DFT results

monoclinic C6H2CdN2O4 in P21/c; r2SCAN+rVV10; mean Bader charge (Cd): 1.41 e; mean Bader charge (C): 0.97 e; mean Bader charge (O): -1.24 e; mean Bader charge (N): -1.28 e; mean Bader charge (H): 0.13 e
monoclinic Ca2B5 in C2/c; r2SCAN; mean Bader charge (Ca): 1.35 e; mean Bader charge (B): -0.54 e
Ca3Ni4Al2 in C2/m; r2SCAN; mean Bader charge (Ca): 1.32 e; mean Bader charge (Ni): -1.54 e; mean Bader charge (Al): 1.09 e
tetragonal SmNi4Sn2 in I4/mcm; r2SCAN; mean Bader charge (Sm): 1.49 e; mean Bader charge (Ni): -0.42 e; mean Bader charge (Sn): 0.10 e
La4RuGa in C2/c; r2SCAN; mean Bader charge (La): 0.84 e; mean Bader charge (Ru): -1.63 e; mean Bader charge (Ga): -1.75 e
trigonal WTeSe in P-3m1; r2SCAN+rVV10; mean Bader charge (W): 0.95 e; mean Bader charge (Te): -0.34 e; mean Bader charge (Se): -0.61 e
tetragonal TiVCu4Zn2 in P4/mmm; r2SCAN; mean Bader charge (Ti): 1.37 e; mean Bader charge (V): 1.03 e; mean Bader charge (Cu): -0.58 e; mean Bader charge (Zn): -0.05 e
Zr2Ir3Si4 in Cmce; r2SCAN; mean Bader charge (Zr): 1.61 e; mean Bader charge (Ir): -1.87 e; mean Bader charge (Si): 0.60 e
tetragonal ScTiAg4 in P4/mmm; r2SCAN; mean Bader charge (Sc): 1.58 e; mean Bader charge (Ti): 1.36 e; mean Bader charge (Ag): -0.73 e
tetragonal SrTaRh2 in P4/mmm; r2SCAN; mean Bader charge (Sr): 1.20 e; mean Bader charge (Ta): 1.46 e; mean Bader charge (Rh): -1.33 e
Ag3(PO4)2 in P-1; r2SCAN; mean Bader charge (Ag): 1.11 e; mean Bader charge (P): 3.85 e; mean Bader charge (O): -1.38 e
monoclinic C2H8N5O3P in P21/c; r2SCAN+rVV10; mean Bader charge (C): 1.72 e; mean Bader charge (H): 0.40 e; mean Bader charge (P): 3.66 e; mean Bader charge (O): -1.52 e; mean Bader charge (N): -1.15 e
tetragonal ScPtAg2 in I4/mmm; r2SCAN; mean Bader charge (Sc): 1.66 e; mean Bader charge (Pt): -1.18 e; mean Bader charge (Ag): -0.24 e
trigonal CsTlPaCl6 in P-31c; r2SCAN+rVV10; mean Bader charge (Cs): 0.89 e; mean Bader charge (Tl): 0.80 e; mean Bader charge (Pa): 2.49 e; mean Bader charge (Cl): -0.70 e
LiTlNpCl6 in P-31c; r2SCAN+U; mean Bader charge (Li): 0.92 e; mean Bader charge (Tl): 0.81 e; mean Bader charge (Np): 2.36 e; mean Bader charge (Cl): -0.68 e
tetragonal Sc2Fe5CoB2 in P4/mbm; r2SCAN; mean Bader charge (Sc): 1.49 e; mean Bader charge (Fe): -0.11 e; mean Bader charge (Co): -0.44 e; mean Bader charge (B): -0.98 e
monoclinic K3YBi2S6 in C2/m; r2SCAN+rVV10; mean Bader charge (K): 0.80 e; mean Bader charge (Y): 2.04 e; mean Bader charge (Bi): 1.39 e; mean Bader charge (S): -1.20 e
tetragonal LaRhPdSnSb in P4/nmm; r2SCAN; mean Bader charge (La): 1.60 e; mean Bader charge (Rh): -1.12 e; mean Bader charge (Pd): -0.59 e; mean Bader charge (Sn): 0.25 e; mean Bader charge (Sb): -0.15 e
trigonal Ca3Au4Zn2In2 in P-3m1; r2SCAN; mean Bader charge (Ca): 1.43 e; mean Bader charge (Au): -1.27 e; mean Bader charge (Zn): -0.01 e; mean Bader charge (In): 0.41 e
tetragonal Ti4MnPd3 in P4/mmm; r2SCAN; mean Bader charge (Ti): 1.27 e; mean Bader charge (Mn): -1.26 e; mean Bader charge (Pd): -1.27 e
Sc2ZnB2 in Cmmm; r2SCAN; mean Bader charge (Sc): 1.55 e; mean Bader charge (Zn): -0.96 e; mean Bader charge (B): -1.07 e
orthorhombic Mn6Rh5Pt in Immm; r2SCAN; mean Bader charge (Mn): 0.86 e; mean Bader charge (Rh): -0.79 e; mean Bader charge (Pt): -1.17 e
cubic ZrTiFe2 in Fm-3m; r2SCAN; mean Bader charge (Zr): 1.23 e; mean Bader charge (Ti): 1.15 e; mean Bader charge (Fe): -1.19 e
monoclinic C12H16N6O6 in P21/c; r2SCAN+rVV10; mean Bader charge (C): 0.62 e; mean Bader charge (H): 0.08 e; mean Bader charge (O): -0.72 e; mean Bader charge (N): -0.74 e